Within DFT-r2SCAN, monoclinic GaPt₂Zr₂ [C2/c] is found to have a Zr 4d partial density of states at the Fermi level per eV per Zr atom of 1.32, a Pt 5d partial density of states at the Fermi level per eV per Pt atom of 0.31, a Ga 4s partial density of states at the Fermi level per eV per Ga atom of 0.036 and a Ga 4p partial density of states at the Fermi level per eV per Ga atom of 0.45.
tetragonal AlMg₂Ru [P4mm] was studied in DFT-r2SCAN, where its Ru–Al nearest-neighbor distance equals 2.50 Å and its Mg–Al nearest-neighbor distance equals 2.71 Å.
rhombohedral Ni₂Pt₃ [R3̄m] was studied in DFT-r2SCAN, where its number of 3d electrons per nickel atom in filled states equals 8.7, its occupied Ni 3d band centre relative to E_F equals -2.45 eV, its number of 5d electrons per platinum atom in filled states equals 9.0 and its occupied Pt 5d band centre relative to E_F equals -3.72 eV.
SrCa2TeO6 [P21/c] was studied in DFT-HSE06, where its calculated E_g^dir equals 5.42 eV, its calculated E_gap with SO coupling equals 5.14 eV and its calculated E_g^dir (with SOC) equals 5.43 eV.
tetragonal CaNi₄Zn₈ [I4/mmm] was studied in DFT-r2SCAN, where its reflectance dip wavelength equals 560 nm and its R at the reflectance dip equals 53 %.
Ba2YCu3O7 [Pmmm] was studied in DFT-r2SCAN, where its Ba 5d partial density of states at the Fermi level per eV per Ba atom equals 0.014, its Y 4d partial density of states at the Fermi level per eV per Y atom equals 0.009, its Cu 3d partial density of states at the Fermi level per eV per Cu atom equals 0.32 and its O 2p partial density of states at the Fermi level per eV per O atom equals 0.19.
Within DFT-r2SCAN, PdAu2Sn6 [C2/m] is found to have a volume-normalised absorption cross-section of a small spherical particle in water over 400–700 nm of 12 μm²/μm³ and a volume-normalised absorption cross-section of a small spherical particle in water over 700–1350 nm of 3.5 μm²/μm³.
tetragonal Ga₆IrLa [P4/mmm] was studied in DFT-r2SCAN, where its ⟨q_Bader⟩(La) equals 1.46 e, its ⟨q_Bader⟩(Ir) equals -1.42 e and its ⟨q_Bader⟩(Ga) equals -0.01 e.
Within DFT-r2SCAN, monoclinic Ba₂RhZn₂ [C2/m] is found to have a mean atoms-in-molecules (AIM) basin volume for Ba of 30.8 Å^3, a mean atoms-in-molecules (AIM) basin volume for Rh of 29.9 Å^3 and a mean atoms-in-molecules (AIM) basin volume for Zn of 28.3 Å^3.
orthorhombic Ir₂Si₂Sm₃ [Cmcm] was studied in DFT-r2SCAN, where its 450 nm reflectance equals 45 %, its 550 nm reflectance equals 48 %, its 633 nm reflectance equals 48 % and its 650 nm reflectance equals 49 %.
tetragonal Br₆KSb [P4₂/m] was studied in r²SCAN+rVV10, where its m_h (∥ ab) equals 6.3 mₑ and its m_h* (∥ c) equals 1.9 mₑ.
Within r²SCAN+rVV10, monoclinic Cs₂GeS₄ [C2/m] is found to have a number of 5p electrons per cesium atom in filled states of 6.0, a Cs 5p-band center vs. VBM (occupied states) of -7.60 eV, a number of 4s electrons per germanium atom in filled states of 1.2, a Ge 4s-band center vs. VBM (occupied states) of -9.79 eV, a number of 4p electrons per germanium atom in filled states of 2.2 and a number of 3p electrons per sulfur atom in filled states of 4.7.
monoclinic NaNpO₆Pb₂ [P2₁/c] was studied in DFT-r2SCAN, where its V_zz at the Np nucleus equals -50.9 ×10²¹ V/m² and its Np-site field-gradient asymmetry parameter equals 0.95.
SrPtWO6 [P312] was studied in DFT-r2SCAN, where its number of 5d electrons per platinum atom in filled states equals 7.6, its Pt 5d-band center vs. VBM (occupied states) equals -3.58 eV, its number of 5d electrons per tungsten atom in filled states equals 3.0, its W 5d-band center vs. VBM (occupied states) equals -5.13 eV, its number of 2p electrons per oxygen atom in filled states equals 4.9 and its O 2p-band center vs. VBM (occupied states) equals -3.46 eV.
Within DFT-r2SCAN, orthorhombic Cu₂GeMnS₄ [Pmn2₁] is found to have an elastic stiffness constant C11 of 121 GPa, an elastic stiffness constant C12 of 58.3 GPa, an elastic stiffness constant C13 of 50.2 GPa, an elastic stiffness constant C22 of 114 GPa, an elastic stiffness constant C23 of 50.0 GPa and an elastic stiffness constant C33 of 144 GPa.
CsBa2MoF8 [P2/m] was studied in r²SCAN+U shifted to the HSE06 gap, where its refractive index in the long-wavelength limit equals 1.57, its electronic dielectric constant equals 2.47, its n at 589 nm equals 1.58, its Δn(λ → ∞) equals 0.033, its birefringence (λ = 589 nm) equals 0.035 and its Abbe's number equals 62.